(010) monoclinic BaAsF surface (space group C2/m, No. 12), 8.9-Å-thick slab / rev-vdW-DF2 / electron affinity 2.29 eV
(110) tetragonal Pt4Au surface (space group I4/m, No. 87), 13.3-Å-thick slab / r2SCAN+SOC / E_vac − E_F 5.29 eV